Calculated properties

the reaction CCHCHC(CH)CHC* + O* → CCHCHC(C)CHC* + OH* on Ru(0001) / rev-vdW-DF2 / stretched C-H bond length in the TS geometry (bond breaking) 1.57 angstrom / H–O distance in the transition state, forming bond 1.30 angstrom / imaginary frequency of the transition state (magnitude, rigid slab) 1624 cm-1 / net Bader charge of the adsorbate at the transition state -2.25 e / zero-point energy correction to the forward activation energy -0.13 eV
cyclo[CCH2CH(O)CHCHCH]* + O* → cyclo[CCHCH(O)CHCHCH]* + OH* on Mo(110) / rev-vdW-DF2 / stretched C-H bond length in the TS geometry (bond breaking) 1.65 angstrom / H–O distance in the transition state, forming bond 1.22 angstrom / imaginary frequency of the transition state (magnitude, rigid slab) 1332 cm-1 / net Bader charge of the adsorbate at the transition state -2.70 e / zero-point energy correction to the forward activation energy -0.19 eV
reaction Rh(hfac)* + O* → Rh(CF3C(O)CC(CF3)O)* + OH* on Rh(211), hfac: hexafluoroacetylacetonate / rev-vdW-DF2 / stretched C-H bond length in the TS geometry (bond breaking) 1.48 angstrom / H–O distance in the transition state, forming bond 1.17 angstrom / imaginary frequency of the transition state (magnitude, rigid slab) 1136 cm-1 / net Bader charge of the adsorbate at the transition state -1.11 e / zero-point energy correction to the forward activation energy -0.16 eV
elementary step cyclo[CH(CH3)CH2CH2CH2CH2]* → cyclo[C(CH3)CH2CH2CH2CH2]* + H* on the Ir(211) surface / rev-vdW-DF2 / stretched C-H bond length in the TS geometry (bond breaking) 1.41 angstrom / imaginary frequency of the transition state (magnitude, rigid slab) 651 cm-1 / net Bader charge of the adsorbate at the transition state 0.20 e / zero-point energy correction to the forward activation energy -0.14 eV